Simulation summary

[RPBE//rev-vdW-DF2] O₃ adsorbed on Ru(0001) with a precoverage of 9.8 CO nm⁻², 1.02 nm² cell (remark: the same calculation in rev-vdW-DF2 missed its lab check on clean surfaces; an adsorbed state may be short-lived; it may split as it lands): E_ads (negative if bound) = -1.56 eV
[ωB97M-V//r²SCAN+rVV10] W(CO)₆/β-Si₃N₄(0001) (clean surface), coverage 0.67 per nm², intact (remark: not checked against measurements; the surface is metastable, as it has a lower form): adsorption energy E_ads (negative = exothermic) = -5.14 eV
[optB88-vdW//rev-vdW-DF2] MoCl₄ adsorbed on Mo(321) with a precoverage of 7.2 CH₃ nm⁻², 1.11 nm² cell (remark: the same calculation in rev-vdW-DF2 missed its lab check on clean surfaces; the layer rearranges into a higher form than its reference, and a lower one may exist; an adsorbed state may be short-lived; the search may have missed a lower arrangement of the layer): E_ads (negative if bound) = -3.05 eV
[optB88-vdW//rev-vdW-DF2] IrH(PF3)4 adsorbed on Ir(111) precovered with 3.7 N per nm², 1.61 nm² cell (remark: the same calculation in rev-vdW-DF2 missed its lab check on clean surfaces; an adsorbed state may be short-lived): E_ads (negative if bound) = -0.93 eV, adsorption energy difference from the bare surface (positive if weaker) = -0.05 eV
[r²SCAN+rVV10] trisilylamine adsorbed on bare wurtzite ZnO(10-10), coverage 0.75 per nm², intact (remark: not checked against measurements; at best metastable, as a reacted form is lower in r2SCAN+rVV10): adsorption energy E_ads (negative = exothermic) = -1.32 eV
[HSE06-D3//r²SCAN+rVV10] PH₃ on AlN(0001), top Al atoms three-quarters OH-terminated and one-quarter H₂O-terminated, coverage 1.00 per nm², intact (remark: not checked against measurements; the slab has an unscreened polarization field; the surface is metastable, as it has a lower form): adsorption energy E_ads (negative = exothermic) = -0.29 eV
[rev-vdW-DF2] SiH₄* on PF₃-precovered Ni-terminated δ-Ni₂Si(100) (cell axes ordered b < a < c, 2.9 PF₃ per nm²), 1.05 nm² cell (remark: this method missed its lab check on clean surfaces): E_ads (negative if bound) = -1.64 eV, adsorption energy difference from the bare surface (positive if weaker) = 0.05 eV
[optB88-vdW//rev-vdW-DF2] Ni(dmap)2 adsorbed on Al/Ni-terminated NiAl(110) precovered with 1.2 dmap per nm², 1.64 nm² cell, dmap: 1-dimethylamino-2-propoxide (remark: the same calculation in rev-vdW-DF2 missed its lab check on clean surfaces; the layer has a lower arrangement that the search missed; the search may have missed a lower arrangement of the layer): E_ads (negative if bound) = -2.06 eV, adsorption energy difference from the bare surface (positive if weaker) = 0.27 eV
[r²SCAN+rVV10//rev-vdW-DF2] SiI₂ adsorbed on Ru/Si-terminated CsCl-type RuSi(110) precovered with 10.3 Si per nm², 0.97 nm² cell (remark: the same calculation in rev-vdW-DF2 missed its lab check on clean surfaces): E_ads (negative if bound) = -3.25 eV
[RPBE//rev-vdW-DF2] SiH3N(CH3)2 adsorbed on Si-terminated MnP-type RhSi(011) (axes b < a < c) precovered with 3.8 CH2CHCH2 per nm², 1.58 nm² cell (remark: the same calculation in rev-vdW-DF2 missed its lab check on clean surfaces; the layer rearranges into a higher form than its reference, and a lower one may exist; an adsorbed state may be short-lived; it may split as it lands; the layer has a lower arrangement that the search missed): E_ads (negative if bound) = 0.28 eV, adsorption energy difference from the bare surface (positive if weaker) = 0.90 eV
[HSE06-D3//r²SCAN+rVV10] SiH₂Cl₂ adsorbed on α-Al₂O₃(0001) fluorinated to 5.1 terminal (μ1) F and 5.1 bridging F per nm², coverage 0.73 per nm², intact (remark: not checked against measurements; at best metastable, as a reacted form is lower in r2SCAN+rVV10): adsorption energy E_ads (negative = exothermic) = -0.50 eV
[HSE06-D3//r²SCAN+rVV10] SiMe3(NMe2) adsorbed on bare monoclinic ZrO2(001), coverage 0.93 per nm², intact (remark: not checked against measurements; the surface is metastable, as it has a lower form; a bond of the surface opens): adsorption energy E_ads (negative = exothermic) = -2.03 eV
[ωB97M-V//r²SCAN+rVV10] ZrCl4 adsorbed on 4H-SiC(000-1), with one H on each top C atom, coverage 1.02 per nm², intact (remark: not checked against measurements): adsorption energy E_ads (negative = exothermic) = -0.47 eV
[rev-vdW-DF2//r²SCAN+rVV10] NO adsorbed on bare hexagonal La2O3(0001), coverage 0.83 per nm², intact (remark: not checked against measurements): adsorption energy E_ads (negative = exothermic) = -0.37 eV
[optB88-vdW//rev-vdW-DF2] AlH(CH₃)₂ adsorbed on the mixed aluminum/scandium-terminated (111) face of Al₃Sc already covered with 8.6 chlorine atoms per square nanometer, 1.16 nm² cell (remark: the same calculation in rev-vdW-DF2 missed its lab check on clean surfaces): E_ads (negative if bound) = -1.37 eV
[RPBE//rev-vdW-DF2] SiCl4 adsorbed on Si-terminated PtSi(011) (axes b < a < c) precovered with 3.8 PF3 per nm², 1.58 nm² cell (remark: the same calculation in rev-vdW-DF2 missed its lab check on clean surfaces; the layer has a lower arrangement that the search missed): E_ads (negative if bound) = 0.33 eV, adsorption energy difference from the bare surface (positive if weaker) = 0.09 eV